Relaxed structures from a DFT study of S on P's site at the In core of the 90° Shockley partial in InP (F-43m)

They can include metastable forms and reference structures, such as a clean host or a free molecule. Learned potentials proposed many of the starting structures, and made any amorphous part.

The defect in the dipole's cell (In288P287S, charge +1), relaxed in r2SCAN:
576
Lattice="20.4103 -20.5032 0.021 22.9027 20.5032 -0.0398 0 0 16.707" pbc="T T T"
P 11.415 -10.661 0.022
P 21.138 -7.264 0.002
P 28.301 -7.267 0.001
In 8.938 -6.376 0.026
In 23.548 -6.4 0
In 30.7 -6.432 0.023
P 30.78 -3.865 0.009
P 37.688 -3.929 0
P 8.853 -3.818 0.006
P 16.495 -3.845 0
P 23.697 -3.839 -0.004
In 3.941 -2.977 0.021
In 18.943 -2.984 -0.002
P 19.371 -0.451 -0.009
In 1.103 0.429 0.002
In 8.184 0.412 0.041
P 36.876 2.939 -0.007
P 22.076 2.99 -0.011
In 17.382 3.904 -0.005
In 24.492 3.865 -0.013
P 17.442 6.446 0.004
P 24.599 6.42 -0.006
P 31.883 6.362 0.04
In 19.833 7.282 -0.005
In 27.018 7.263 0.001
In 34.305 7.254 -0.008
P 12.645 9.792 -0.014
P 19.838 9.833 0.004
P 27.049 9.825 -0.004
In 15.039 10.627 0.032
In 22.232 10.692 -0.009
In 29.467 10.676 0.012
P 22.175 13.25 -0.014
P 29.433 13.241 -0.009
In 17.386 14.026 -0.003
In 24.577 14.102 -0.017
In 19.632 17.495 -0.03
P 3.531 -0.441 0.067
In 31.867 3.781 0.114
P 15.002 13.175 0.088
In 14.552 0.6 0.197
In 33.182 -3.087 0.289
P 33.931 -0.615 0.902
In 12.066 0.605 1.47
P 36.004 -0.627 1.743
P 12.752 -3.717 1.927
In 12.671 -6.296 2.03
P 30.053 -0.498 2.006
In 25.393 0.446 1.99
In 40.844 0.45 2.039
P 11.427 3.043 2.015
In 6.753 3.897 2.032
In 13.79 3.947 2.046
In 9.064 7.282 2.029
P 22.838 20.058 2.046
P 17.622 -17.505 2.089
In 20.033 -16.647 2.094
P 19.912 -14.094 2.092
P 27.082 -14.062 2.066
In 15.03 -13.265 2.098
In 22.319 -13.242 2.09
P 15.035 -10.685 2.094
P 22.285 -10.686 2.087
P 29.446 -10.68 2.076
In 31.856 -9.899 2.088
In 10.211 -9.764 2.117
In 17.465 -9.825 2.094
In 24.685 -9.824 2.088
P 31.842 -7.361 2.093
P 17.517 -7.258 2.099
P 24.72 -7.269 2.085
P 10.229 -7.175 2.104
In 19.946 -6.406 2.092
In 27.12 -6.424 2.084
P 27.227 -3.865 2.075
P 5.216 -3.819 2.107
P 20.103 -3.846 2.098
In 36.51 -3.141 2.103
In 22.529 -2.968 2.08
In 29.622 -3.04 2.094
In 7.634 -2.91 2.146
In 15.284 -2.921 2.059
P 15.913 -0.438 2.115
P 22.952 -0.428 2.057
In 4.777 0.435 2.134
In 18.288 0.429 2.106
P 4.39 2.978 2.07
P 18.511 2.984 2.082
P 25.712 2.993 2.062
In 35.542 3.724 2.079
In 28.165 3.824 2.073
In 20.903 3.855 2.083
P 35.506 6.323 2.068
P 21.005 6.411 2.085
P 28.243 6.392 2.082
P 13.841 6.479 2.081
In 30.675 7.237 2.133
In 16.246 7.265 2.093
In 23.404 7.279 2.085
P 16.243 9.809 2.115
P 23.433 9.839 2.082
P 30.704 9.82 2.098
In 18.632 10.662 2.094
In 25.842 10.695 2.083
P 18.58 13.215 2.095
P 25.805 13.257 2.073
In 20.964 14.086 2.077
In 28.217 14.123 2.083
P 20.831 16.642 2.059
In 23.215 17.512 2.053
In 34.221 -6.54 2.222
P 7.232 -0.376 2.253
P 33.034 2.886 2.251
P 34.163 -4.001 2.41
In 32.353 0.417 2.652
P 12.327 -0.418 3.855
In 28.832 0.428 4.038
In 37.081 0.43 3.991
In 11.644 -2.878 4.088
P 26.449 -0.44 4.129
P 39.561 -0.436 4.056
P 14.926 2.976 4.118
P 36.847 2.974 4.149
P 7.875 3.104 4.141
In 39.287 3.84 4.13
In 10.265 3.943 4.113
P 10.256 6.483 4.119
P 24.433 16.648 4.143
In 19.632 17.528 4.134
P 21.226 -17.518 4.181
In 23.626 -16.659 4.183
P 16.275 -14.103 4.179
P 23.506 -14.107 4.179
In 25.901 -13.253 4.172
In 18.697 -13.248 4.178
P 11.419 -10.676 4.195
P 18.676 -10.688 4.176
P 25.853 -10.701 4.174
In 28.249 -9.873 4.169
In 13.833 -9.766 4.172
In 21.092 -9.834 4.176
P 21.14 -7.275 4.174
P 28.247 -7.331 4.174
P 13.859 -7.18 4.15
In 30.658 -6.593 4.187
In 16.313 -6.364 4.181
In 23.546 -6.405 4.171
In 9.024 -6.237 4.194
P 30.64 -4.069 4.166
P 37.699 -3.903 4.205
P 16.433 -3.801 4.187
P 23.69 -3.849 4.165
P 9.063 -3.63 4.201
In 3.931 -2.988 4.186
In 18.904 -2.963 4.177
In 26.094 -2.986 4.161
P 3.534 -0.447 4.176
P 19.369 -0.434 4.232
In 1.129 0.436 4.151
In 14.725 0.406 4.191
In 21.8 0.437 4.175
P 29.358 2.948 4.183
P 22.091 2.988 4.164
In 17.316 3.833 4.161
In 24.508 3.857 4.154
P 17.408 6.391 4.18
P 24.616 6.42 4.165
P 31.879 6.352 4.244
In 19.803 7.25 4.172
In 34.308 7.238 4.164
In 12.653 7.291 4.168
In 27.034 7.279 4.166
P 12.639 9.829 4.174
P 19.825 9.806 4.177
P 27.077 9.849 4.165
In 15.047 10.615 4.211
In 22.219 10.676 4.171
In 29.497 10.73 4.175
P 22.169 13.234 4.164
P 29.506 13.313 4.159
In 17.389 14.044 4.189
In 24.568 14.093 4.158
In 31.85 3.772 4.333
P 15.022 13.154 4.265
In 8.359 0.588 4.382
In 32.925 -3.125 4.489
P 32.253 -0.634 5.129
In 10.847 0.595 5.642
P 30.175 -0.631 5.949
P 36.12 -0.5 6.136
In 40.815 0.435 6.147
In 29.583 -3.126 6.239
In 25.364 0.46 6.246
P 11.433 3.039 6.175
In 20.895 3.841 6.248
In 13.824 3.861 6.22
In 28.131 3.855 6.245
P 13.835 6.416 6.238
In 9.065 7.277 6.22
P 25.796 13.24 6.243
In 20.965 14.094 6.248
In 28.207 14.101 6.236
P 20.828 16.653 6.225
In 23.214 17.524 6.226
P 22.847 20.074 6.194
P 17.598 -17.516 6.262
In 20.017 -16.66 6.267
P 19.901 -14.104 6.27
P 27.082 -14.068 6.274
In 22.311 -13.252 6.268
In 15.071 -13.222 6.268
P 15.052 -10.654 6.255
P 22.277 -10.694 6.267
P 29.448 -10.68 6.26
In 31.851 -9.877 6.288
In 10.214 -9.768 6.28
In 17.481 -9.815 6.263
In 24.676 -9.832 6.259
P 17.53 -7.256 6.253
P 24.706 -7.278 6.262
P 31.841 -7.337 6.299
P 10.229 -7.178 6.278
In 27.108 -6.451 6.265
In 19.956 -6.406 6.26
In 12.671 -6.299 6.262
P 20.111 -3.85 6.25
P 27.191 -3.897 6.261
P 5.198 -3.848 6.264
P 12.742 -3.715 6.269
In 22.535 -2.977 6.255
In 36.502 -3.048 6.276
In 7.603 -2.917 6.265
In 15.253 -2.907 6.295
P 6.989 -0.432 6.317
P 22.959 -0.439 6.261
In 4.619 0.428 6.297
In 18.134 0.435 6.305
P 4.381 2.983 6.258
P 18.489 2.979 6.254
P 25.693 3.005 6.253
In 35.636 3.847 6.279
In 6.755 3.887 6.256
P 21.001 6.401 6.258
P 28.233 6.415 6.262
P 35.555 6.409 6.255
In 16.23 7.247 6.269
In 23.403 7.266 6.251
In 30.662 7.264 6.307
P 16.239 9.795 6.297
P 23.431 9.826 6.256
P 30.7 9.839 6.27
In 18.631 10.648 6.265
In 25.84 10.679 6.252
P 18.588 13.199 6.266
In 34.232 -6.53 6.368
P 15.671 -0.375 6.411
P 33.218 2.942 6.432
P 34.187 -3.985 6.486
In 33.842 0.466 6.823
P 10.573 -0.428 8.021
In 11.268 -2.884 8.245
In 29.132 0.436 8.191
In 37.357 0.406 8.169
In 25.893 -13.203 8.346
P 25.872 -10.655 8.349
In 28.275 -9.821 8.346
P 13.895 -7.231 8.324
In 16.34 -6.4 8.348
P 16.5 -3.846 8.331
P 23.697 -3.839 8.348
In 3.948 -2.976 8.349
In 18.946 -2.984 8.345
In 26.104 -2.96 8.342
P 19.373 -0.451 8.343
P 39.743 -0.452 8.279
P 26.647 -0.432 8.26
In 21.777 0.443 8.328
P 36.875 2.939 8.346
P 7.933 2.982 8.325
P 22.076 2.991 8.342
P 29.393 2.978 8.311
P 15.008 3.113 8.332
In 10.294 3.897 8.274
In 17.385 3.905 8.346
In 24.492 3.865 8.34
In 39.29 3.854 8.324
P 10.254 6.442 8.3
P 24.6 6.421 8.347
In 12.655 7.251 8.324
In 19.834 7.283 8.348
In 34.305 7.254 8.348
P 12.645 9.792 8.339
P 27.05 9.825 8.347
In 22.233 10.693 8.343
P 29.434 13.242 8.334
P 22.176 13.25 8.338
In 17.386 14.026 8.349
In 24.577 14.103 8.329
P 24.446 16.659 8.315
In 19.632 17.495 8.321
P 21.216 -17.521 8.357
In 23.613 -16.659 8.362
P 16.279 -14.09 8.36
P 23.51 -14.101 8.357
In 18.7 -13.238 8.36
P 11.415 -10.661 8.377
P 18.675 -10.677 8.356
In 13.845 -9.803 8.351
In 21.091 -9.825 8.355
P 21.138 -7.264 8.354
P 28.301 -7.266 8.354
In 8.939 -6.375 8.36
In 23.548 -6.4 8.352
In 30.7 -6.432 8.376
P 30.78 -3.865 8.363
P 37.688 -3.929 8.352
P 8.856 -3.817 8.381
P 3.533 -0.441 8.421
In 1.103 0.429 8.356
In 8.185 0.413 8.385
P 17.443 6.446 8.357
P 31.883 6.362 8.392
In 27.019 7.263 8.353
P 19.839 9.834 8.356
In 15.039 10.626 8.385
In 29.467 10.677 8.358
P 15.002 13.175 8.441
In 14.568 0.602 8.538
In 31.867 3.782 8.467
In 33.181 -3.087 8.642
P 33.931 -0.615 9.256
In 12.074 0.616 9.78
P 36.003 -0.628 10.096
P 12.781 -3.731 10.241
In 25.394 0.446 10.343
P 17.622 -17.505 10.442
In 20.033 -16.647 10.447
P 19.912 -14.094 10.445
P 27.082 -14.061 10.42
In 22.319 -13.242 10.444
P 15.038 -10.687 10.445
P 22.285 -10.686 10.441
P 29.447 -10.681 10.43
In 31.856 -9.899 10.441
In 17.467 -9.826 10.447
In 24.685 -9.823 10.441
P 31.842 -7.361 10.446
P 24.72 -7.268 10.439
P 10.232 -7.164 10.449
In 19.95 -6.405 10.444
In 27.119 -6.423 10.438
In 12.687 -6.312 10.386
P 27.227 -3.864 10.429
P 20.104 -3.845 10.448
In 22.53 -2.967 10.432
In 29.622 -3.039 10.448
In 7.58 -2.904 10.438
In 15.329 -2.921 10.397
P 30.052 -0.498 10.36
P 22.953 -0.427 10.41
In 40.842 0.45 10.392
P 4.394 2.974 10.424
P 11.43 3.043 10.364
P 18.513 2.987 10.435
P 25.712 2.994 10.415
In 35.542 3.723 10.433
In 28.165 3.824 10.426
In 6.755 3.899 10.385
In 20.906 3.856 10.435
In 13.791 3.951 10.395
P 35.507 6.322 10.422
P 21.006 6.412 10.438
P 28.244 6.393 10.435
P 13.841 6.481 10.433
In 9.065 7.282 10.381
In 16.247 7.266 10.445
In 23.405 7.279 10.437
P 23.432 9.838 10.435
P 30.704 9.822 10.449
In 18.632 10.663 10.446
In 25.84 10.691 10.433
P 18.58 13.215 10.448
P 25.798 13.254 10.424
In 20.964 14.086 10.429
In 28.209 14.112 10.416
P 20.829 16.642 10.411
In 23.212 17.513 10.4
P 22.836 20.058 10.399
In 15.031 -13.267 10.451
In 10.212 -9.768 10.471
P 17.521 -7.258 10.45
P 5.191 -3.831 10.465
In 36.51 -3.141 10.456
P 15.918 -0.432 10.466
In 4.78 0.43 10.487
In 18.295 0.432 10.459
In 30.676 7.237 10.486
P 16.243 9.81 10.468
In 34.222 -6.54 10.576
P 7.25 -0.377 10.616
P 33.033 2.886 10.604
P 34.163 -4.001 10.763
In 32.353 0.416 11.006
P 12.332 -0.357 12.2
In 37.08 0.429 12.345
In 11.924 -2.832 12.439
P 39.56 -0.436 12.409
In 28.832 0.428 12.392
P 21.226 -17.517 12.534
In 23.627 -16.662 12.537
P 16.275 -14.103 12.533
P 23.506 -14.109 12.532
In 25.9 -13.251 12.525
In 18.697 -13.248 12.532
P 11.421 -10.676 12.549
P 18.677 -10.688 12.53
P 25.853 -10.701 12.527
In 28.249 -9.873 12.522
In 13.839 -9.776 12.525
In 21.092 -9.833 12.529
P 21.141 -7.274 12.527
P 28.247 -7.331 12.528
P 13.87 -7.187 12.504
In 30.658 -6.594 12.541
In 16.325 -6.366 12.535
In 23.546 -6.404 12.525
In 9.002 -6.334 12.547
P 30.64 -4.069 12.52
P 16.441 -3.802 12.542
P 23.689 -3.848 12.52
In 3.908 -2.984 12.537
In 18.914 -2.962 12.531
In 26.093 -2.986 12.515
P 3.533 -0.446 12.529
P 26.449 -0.439 12.483
In 1.125 0.437 12.504
In 14.748 0.429 12.544
In 21.802 0.438 12.529
P 29.359 2.949 12.537
P 14.931 2.992 12.472
P 22.092 2.989 12.518
P 36.847 2.973 12.503
P 7.877 3.102 12.494
In 17.323 3.84 12.515
In 39.287 3.84 12.484
In 10.268 3.942 12.464
In 24.509 3.856 12.508
P 17.41 6.396 12.533
P 24.616 6.42 12.518
P 10.257 6.481 12.471
In 34.309 7.235 12.518
In 12.654 7.291 12.521
In 19.805 7.252 12.526
In 27.034 7.276 12.52
P 12.638 9.829 12.527
P 19.825 9.807 12.53
P 27.073 9.848 12.519
In 22.218 10.676 12.524
In 29.494 10.715 12.529
P 22.166 13.233 12.517
P 29.477 13.308 12.512
In 17.389 14.044 12.542
In 24.565 14.09 12.511
P 24.42 16.644 12.495
In 19.631 17.528 12.487
P 37.698 -3.903 12.558
S 8.994 -3.678 12.557
P 19.37 -0.432 12.587
P 31.879 6.353 12.597
In 15.047 10.615 12.565
P 15.022 13.154 12.618
In 8.385 0.594 12.735
In 31.85 3.772 12.687
In 32.925 -3.125 12.843
P 32.253 -0.635 13.482
In 10.853 0.6 14.029
P 30.175 -0.631 14.303
P 36.12 -0.5 14.491
In 40.813 0.435 14.5
P 11.435 3.046 14.531
P 22.845 20.074 14.547
P 17.598 -17.516 14.615
In 20.016 -16.66 14.621
P 19.901 -14.103 14.623
P 27.082 -14.068 14.627
In 22.311 -13.252 14.621
In 15.073 -13.223 14.622
P 15.054 -10.655 14.611
P 22.277 -10.694 14.62
P 29.448 -10.681 14.613
In 31.851 -9.877 14.642
In 10.214 -9.772 14.634
In 17.483 -9.816 14.617
In 24.676 -9.831 14.613
P 17.533 -7.256 14.61
P 24.706 -7.278 14.616
P 10.231 -7.167 14.639
In 27.108 -6.451 14.618
In 19.959 -6.405 14.615
In 12.685 -6.316 14.613
P 5.159 -3.865 14.616
P 27.19 -3.897 14.615
P 20.111 -3.85 14.609
In 29.583 -3.126 14.593
In 22.535 -2.976 14.611
In 36.502 -3.049 14.63
P 22.959 -0.438 14.615
In 25.365 0.461 14.6
P 4.383 2.979 14.611
P 18.489 2.981 14.609
P 25.693 3.005 14.608
In 20.896 3.841 14.602
In 35.636 3.846 14.632
In 6.756 3.888 14.61
In 13.828 3.865 14.579
In 28.131 3.855 14.599
P 13.835 6.418 14.592
P 21 6.401 14.612
P 28.233 6.416 14.617
P 35.556 6.408 14.608
In 16.23 7.248 14.624
In 9.066 7.277 14.573
In 23.402 7.264 14.605
P 23.428 9.824 14.61
P 30.699 9.841 14.626
In 18.631 10.648 14.619
In 25.837 10.674 14.609
P 18.588 13.199 14.62
P 25.787 13.235 14.598
In 20.964 14.094 14.603
In 28.197 14.086 14.609
P 20.825 16.653 14.58
In 23.209 17.525 14.583
P 31.841 -7.337 14.653
In 34.232 -6.53 14.721
P 12.761 -3.726 14.659
In 7.528 -2.916 14.693
In 15.289 -2.902 14.662
P 6.999 -0.429 14.66
In 4.617 0.424 14.651
In 18.134 0.437 14.661
In 30.663 7.263 14.661
P 16.239 9.796 14.651
P 34.187 -3.986 14.84
P 15.667 -0.367 14.769
P 33.218 2.942 14.786
In 33.842 0.465 15.177
P 10.575 -0.428 16.394
In 29.132 0.436 16.545
In 37.357 0.406 16.523
In 11.267 -2.885 16.63
P 39.743 -0.452 16.634
P 26.647 -0.433 16.614
In 10.294 3.898 16.632
P 21.216 -17.521 16.71
In 23.613 -16.658 16.715
P 16.279 -14.09 16.715
P 23.51 -14.101 16.709
In 18.701 -13.238 16.714
In 25.894 -13.204 16.7
P 18.675 -10.677 16.711
P 25.872 -10.655 16.702
In 13.845 -9.802 16.706
In 21.091 -9.825 16.709
In 28.276 -9.821 16.699
P 13.894 -7.23 16.684
In 16.34 -6.399 16.703
In 26.104 -2.961 16.696
In 21.775 0.442 16.683
P 7.933 2.981 16.675
P 29.393 2.978 16.665
P 15.006 3.11 16.689
In 39.29 3.854 16.678
P 10.253 6.442 16.655
In 12.655 7.251 16.68
P 24.441 16.658 16.67
